Formula & Space group & Case & Method & Remark & Result \\
\hline
ZrAl$_6$ & C2/m & on the lattice of TiAl6 & HSE06 hybrid DFT & - & near-Fermi-level density of states (DOS, window half-width ≈ 0.2 eV) 0.457 states/eV per atom \\
C$_8$H$_{18}$N$_2$S$_4$ & C2/m & - & r2SCAN+D3(BJ) & - & m$_h$* (harmonic average over directions) 2.664 m_0 \\
BaCa5O6 & C2/m & +1.5% biaxial strain in the (001) plane & GGA-PBEsol & - & cell volume per atom 15.1 Å³/atom \\
Zr$_2$AuNiCu$_2$In$_2$ & P-4m2 & - & optPBE-vdW & - & cell volume per atom 17.4 Å³/atom \\
MnFe & P-3m1 & - & HSE06 hybrid DFT & - & near-Fermi-level density of states (DOS, window half-width ≈ 0.2 eV) 0.652 states/eV per atom \\
Sc$_3$Pd$_2$Al$_3$Ga & P-6 & - & vdW-DF-C09 & - & near-Fermi-level density of states (DOS, window half-width ≈ 0.2 eV) 0.578 states/eV per atom \\
Cs$_2$RbFe$_2$F$_7$ & I4/mmm & - & r2SCAN meta-GGA & - & maximum site-projected spin moment 3.680 μ_B \\
LiCd$_2$GaTe$_4$ & I-4 & - & revM06 & - & theoretical minimum direct energy gap 3.234 eV \\
Zr$_3$CdC & Cmcm & - & TM & doubtful: it includes the strain energy of another functional's geometry & formation energy from the elements -0.51 eV/atom \\
Ti$_4$CdC$_2$As & P-6m2 & - & SevenNet-0 (machine-learned potential) & - & isotropic shear modulus μ (Hill approximation) 52.24 GPa; E$_{Hill}$ 137.2 GPa; single-crystal elastic constant C11 195.0 GPa; single-crystal elastic constant C12 88.00 GPa; single-crystal elastic constant C13 89.66 GPa; single-crystal elastic constant C33 178.0 GPa \\
Cs$_2$BaGe$_2$Te$_4$ & C2/m & - & HSE06 hybrid DFT & - & mean bond length between the Ge site and its 5 nearest neighbours 2.981 angstrom \\
Ge2Mg2S3Te & Cm & - & PET-MAD-S 1.6 (machine-learned potential) & without LO-TO splitting & top zone-centre optical mode 303 cm^-1 \\
Nb$_6$AlGa & Pm-3 & - & PET-MAD-S 1.6 (machine-learned potential) & - & formation energy from the elements -0.24 eV/atom \\
AuCoS$_2$ & R-3m & - & DFT-LDA & - & lowest optical-branch frequency at the BZ center (negative for an imaginary mode) 78.30 cm^-1 \\
HfNi$_2$Si$_2$ & I4/mmm & -1.5% uniaxial strain along [100] & PET-OMat-S (machine-learned potential) & - & energy relative to the unstrained structure 1.321 meV per atom; σ$_{uniaxial}$ (tensile > 0) -2.075 GPa \\
MnFeCo3PtNi2 & P2/m & +3.6% biaxial strain in the (001) plane & GGA-PBEsol & - & near-Fermi-level density of states (DOS, window half-width ≈ 0.2 eV) 1.074 states/eV per atom; spin polarization around the Fermi energy -33.76 %; maximum site-projected spin moment 3.093 μ_B; energy relative to the unstrained structure 34.97 meV per atom; average in-plane stress (tensile positive) 13.17 GPa \\